Computed values

[r²SCAN] SrCa(O₂)₂(111) surface (C2): surface energy γ = 0.68 J/m^2
[r²SCAN] orthorhombic Ruddlesden–Popper La₄Ni₃O₁₀(171) surface (Cmce): surface energy γ = 1.21 J/m^2
[r²SCAN] Pt₂Ga₂Al(0001) surface (P-3m1): surface energy γ = 1.27 J/m^2
[r²SCAN] Li5AgIn4Al2Te12 (I-4), (105) surface: surface energy γ = 0.37 J/m^2
[r²SCAN] double perovskite Sr₂VMoO₆(110) surface: surface energy γ = 1.48 J/m^2
[r2SCAN+rVV10] LiMg₂AlO₄(021) surface (Cmmm): surface energy γ = 1.22 J/m^2
[r²SCAN] Gd₄Al₄O₁₁(021) surface (Pm): surface energy γ = 1.58 J/m^2
[r²SCAN] Cd₃Sb₂O₈(31-1) surface (C2/m): surface energy γ = 0.75 J/m^2
[r²SCAN] SrLa₃Mn₄Sn₄(100) surface (Pm): surface energy γ = 1.00 J/m^2
[r²SCAN] HfNiGe(100) surface (F-43m), spin-paired calculation: surface energy γ = 2.28 J/m^2
[r²SCAN] Co₃P(151) surface (Cmcm): surface energy γ = 1.95 J/m^2
[r²SCAN] Cu₃Ga(111) surface (Pm-3m): surface energy γ = 1.24 J/m^2